Within GGA-PBEsol, rhombohedral Co8GaMn4Si3 (R-3m, no. 166) is found to have a D(E) averaged from about 0.4 eV below to about 0.4 eV above E_F of 0.405 states/eV per atom, a spin polarisation of the electronic states near the Fermi level of 71.93 % and a maximum local spin moment of 2.840 Bohr magnetons.
Pt-site Pb (next to 6 Bi) in trigonal Bi3Pt2Te (P-3, no. 147) (1 in 12) was studied in GGA-PBEsol, where its D(E) averaged from about 0.4 eV below to about 0.4 eV above E_F equals 0.458 states/eV per atom.
Within HISS, orthorhombic Ga4IrNi3Y2 (C222, no. 21) is found to have a D(E) averaged from about 0.4 eV below to about 0.4 eV above E_F of 0.424 states/eV per atom.
Ti-site Fe (12-fold site) in orthorhombic B4Ti3 (Immm, no. 71) (16.7% Fe) was studied in mBEEF, where its D(E) averaged from about 0.4 eV below to about 0.4 eV above E_F equals 0.399 states/eV per atom, its spin polarisation of the electronic states near the Fermi level equals 3.53 %, its total magnetic moment per cell equals 2.849 Bohr magnetons and its maximum local spin moment equals 2.718 Bohr magnetons.
Within HISS, a neutral B interstitial in RuCoNiAl (I-4m2) (32-atom cell) is found to have a D(E) averaged from about 0.4 eV below to about 0.4 eV above E_F of 0.234 states/eV per atom, a spin polarisation of the electronic states near the Fermi level of -5.18 %, a total magnetic moment per cell of 31.04 Bohr magnetons and a maximum local spin moment of 2.324 Bohr magnetons.
Cl substituting for Te in Y6FeTe2 (P-62m) (1 in 6) was studied in GGA-PBEsol, where its D(E) averaged from about 0.4 eV below to about 0.4 eV above E_F equals 1.050 states/eV per atom, its spin polarisation of the electronic states near the Fermi level equals -0.87 %, its total magnetic moment per cell equals 1.253 Bohr magnetons and its maximum local spin moment equals 0.944 Bohr magnetons.
Within HSE06 hybrid DFT, a neutral Ir vacancy in tetragonal CaIr2Nb2 (I4/mmm, no. 139) (25-atom cell) is found to have a D(E) averaged from about 0.4 eV below to about 0.4 eV above E_F of 0.425 states/eV per atom.
Na substituting for Mo in Mo3Al2C (P4132) (1 in 12) was studied in HSE06 hybrid DFT, where its D(E) averaged from about 0.4 eV below to about 0.4 eV above E_F equals 0.359 states/eV per atom.
Within r2SCAN+rVV10, hexagonal Ga2Mg6Pt (P-62m, no. 189) is found to have a D(E) averaged from about 0.4 eV below to about 0.4 eV above E_F of 0.330 states/eV per atom.
A neutral W vacancy in B2 W0.5Mo0.5 (32-atom cell) was studied in PBEsol+SOC, where its D(E) averaged from about 0.4 eV below to about 0.4 eV above E_F equals 0.550 states/eV per atom.
Within GGA-PBEsol, Au substituting for Pd in Fe12PtPd3 (Im-3m) (1 in 6) is found to have a D(E) averaged from about 0.4 eV below to about 0.4 eV above E_F of 1.157 states/eV per atom, a spin polarisation of the electronic states near the Fermi level of -42.51 %, a total magnetic moment per cell of 66.21 Bohr magnetons and a maximum local spin moment of 2.696 Bohr magnetons.
A neutral W vacancy in trigonal Mo5N3W (P3m1, no. 156) (36-atom cell) was studied in GGA-PBEsol, where its D(E) averaged from about 0.4 eV below to about 0.4 eV above E_F equals 0.578 states/eV per atom.